Calculated properties

PBEsol predicts that the (110) face of YScAgCu (space group F-43m) (9.7 Å film) has a surface energy γ of 1.16 J/m^2.
PBEsol gives the (100) face of CdHg4Te5 (space group I-4m2) (4.6 Å film) a surface energy γ of 0.17 J/m^2.
Experiment gives Pd (fcc, Fm-3m) a mean surface energy of 2.1 J/m². WC predicts that the (0001) face of Pd (space group R-3m) (4.5 Å film) (remark: doubtful: it includes the strain energy of another functional's geometry) has a surface energy γ of 1.61 J/m^2.
PBEsol predicts that the (10-10) face of Ca2IrZn6 (space group P-3m1) (9.6 Å film) has a surface energy γ of 0.88 J/m^2.
LDA predicts that the (10-10) face of NiCu2 (space group P-3m1) (10.8 Å film) (remark: doubtful: it includes the strain energy of another functional's geometry) has a surface energy γ of 2.35 J/m^2.
r2SCAN predicts that the (11-20) surface of SrCaNCl (space group R3m) (3.7 Å film) has a surface energy γ of 0.67 J/m^2.
WC gives the (100) face of Mg7InSn2 (space group I4/mmm) (9.6 Å film) (remark: doubtful: it includes the strain energy of another functional's geometry) a surface energy γ of 0.63 J/m^2.
r2SCAN gives the (110) surface of K2MnH6 (space group Fm-3m) (8.6 Å film) a surface energy γ of 0.23 J/m^2.
PBEsol predicts that the (001) surface of Co5Se8 (space group F-43m) (9.7 Å film) has a surface energy γ of 0.47 J/m^2.
r2SCAN predicts that the (11-20) surface of Ga2Al2NP3 (space group P3m1) (5.5 Å film) (remark: doubtful: it includes the strain energy of another functional's geometry) has a surface energy γ of 0.73 J/m^2.
PBEsol gives the (11-20) face of CoPtNi3 (space group R3m) (3.9 Å film) a surface energy γ of 2.46 J/m^2.
r2SCAN gives the (110) face of TiNb4Mo5 (space group P4/mmm) (9.0 Å film) a surface energy γ of 2.59 J/m^2.
N12 predicts that the (110) face of YbB6 (space group Pm-3m) (14.5 Å film) (remark: doubtful: it includes the strain energy of another functional's geometry) has a surface energy γ of 3.20 J/m^2.
mBEEF predicts that the (100) face of CdZn4Se4Te (space group I-4m2) (8.2 Å film) (remark: doubtful: it includes the strain energy of another functional's geometry) has a surface energy γ of 0.30 J/m^2.
r2SCAN gives the (100) face of RbKS (space group Pnma) (12.2 Å film) a surface energy γ of 0.28 J/m^2.
WC gives the (100) face of RbMgSb (space group P4/nmm) (7.3 Å film) (remark: doubtful: it includes the strain energy of another functional's geometry) a surface energy γ of 0.49 J/m^2.